Formula & Method & Remark & Result \\
\hline
film of ThTe(100) [Pm-3m] on CsPbF3(100) [Pm-3m], lattice match 2 & r²SCAN+rVV10 & this method failed a lab check: work of separation & work of separation 2.83 J/m² \\
Fm-3m Ag(110) on Fd-3m Mg2GeO4(110), fit 2 & r²SCAN+rVV10 & this method failed a lab check: work of separation & work of separation 1.47 J/m² \\
P4/nmm ThOTe(001) on P63/mmc MoSe2(0001) & r²SCAN+rVV10 & - & work of separation 0.287 J/m²; shortest distance across 3.84 Å; interface dipole -0.0160 eV \\
film of Cu(100) [Fm-3m] on BaHfN2(001) [P4/nmm], lattice match 2 & r²SCAN+rVV10 & this method failed a lab check: work of separation & work of separation 0.797 J/m² \\